Simulation summary

WCoP2 (P63/mmc, hexagonal); r²SCAN; formation energy per atom -0.50 eV/atom
Li3TlCl6 (C2/m, monoclinic); r2SCAN+rVV10; formation energy per atom -1.63 eV/atom
Li2Ag3 (R-3m, rhombohedral); r²SCAN; r2SCAN resistivity of a square wire of width 8 nm at 300 K 10.8 μΩ-cm
CaPtH3 (Pm-3m, cubic); GGA-PBE; magnetic moment per atom 0.00 μB/atom
Lu2TeS2 (R-3m, rhombohedral); r²SCAN; average volume per atom 28.0 Å3/atom
Na3TaO4 (C2/c), gap: G0W0; the Bethe-Salpeter equation (on r2SCAN's bands, from G0W0's gap); theoretical energy of the lowest optically active exciton (with Eg from G0W0) 5.80 eV
Na2Bi5 (P4/mbm); r2SCAN+rVV10, from the Fermi surface; directionally averaged Drude plasma energy 7.35 eV
CsTaO(OH)4 (Imm2, orthorhombic); HSE; theoretical electronic band gap 5.59 eV
LaZnPO (R-3m, rhombohedral); r²SCAN; ε_elec from r2SCAN 7.87
tetragonal LiInO2; HSE; average volume per atom 10.9 Å3/atom
TlGe2SbSe6 (P1, triclinic); r2SCAN+rVV10; average volume per atom 28.9 Å3/atom
TiTaH4 (P4/mmm, tetragonal); r²SCAN; theoretical electronic band gap 0.00 eV
LiSr2Ge3 (P6/mmm, hexagonal); r²SCAN; volumetric mass density 4.44 g/cm³; ΔE vs. competing phases 27 meV atom⁻¹; cohesive energy of the solid 3.42 eV/atom; density of states at the Fermi energy 0.37 per eV per atom
AlGe3Si6 (Imm2, orthorhombic); GGA-PBEsol; αK_T (PBEsol, 300 K) 0.58 MPa/K
Pb3Ti3O6(BO3)2 (P31m, trigonal); r²SCAN; magnetic moment per atom 0.00 μB/atom
Th2PoTe (Fm-3m); r2SCAN+rVV10; average volume per atom 29.4 Å3/atom
CsCaAlTe3 (Cmcm, orthorhombic); r2SCAN+rVV10; magnetic moment per atom 0.00 μB/atom
BaPd2S4 (P21/m, monoclinic); r2SCAN+rVV10 with independent particles and HSE06's gap, at long wavelengths; Δn(ω→0) in the IPA 0.127; long-wavelength refractive index (IPA) 2.95
RbScW2O8 (P-3m1, trigonal); r²SCAN; highest Γ-point phonon frequency without LO–TO splitting 1017 cm⁻¹; position of the strongest Raman peak between 120 and 400 cm⁻¹ 345 cm⁻¹; Raman efficiency of the most intense line between 120 and 400 cm⁻¹ 108.1 10⁻⁹ per cm and steradian; Raman efficiency summed over all non-longitudinal modes between 120 and 400 cm⁻¹ 141.3 10⁻⁹ per cm and steradian; area of the most intense Raman band in the 120–400 cm⁻¹ range as a percentage of the full-spectrum area 21 %
Sb2Te3 (R3m, rhombohedral), start: HSE06; G0W0 from HSE06; lowest direct HSE06+G0W0 bandgap 0.16 eV; G0W0 offset of the lowest direct gap above the band gap (HSE06 starting point) 0.00 eV
YbRhH3 (Pm-3m, cubic); r²SCAN; average volume per atom 9.6 Å3/atom
ScMoB4 (P6/mmm, hexagonal); r²SCAN; formation energy per atom -0.70 eV/atom
Zn2SnSe4 (I-4, tetragonal); r2SCAN+rVV10; dimensionless Fröhlich parameter α (electrons) 0.38; large-polaron binding energy Ep (electrons) 9.8 meV; hole Fröhlich coupling constant α 0.73; Fröhlich polaron binding energy for holes 18.8 meV; mode-averaged longitudinal polar-optical phonon energy 26 meV; static dielectric constant ε0 in the Fröhlich polaron model 10.4
Rb4Ba5W7O28 (P-4, tetragonal); r²SCAN; average volume per atom 18.3 Å3/atom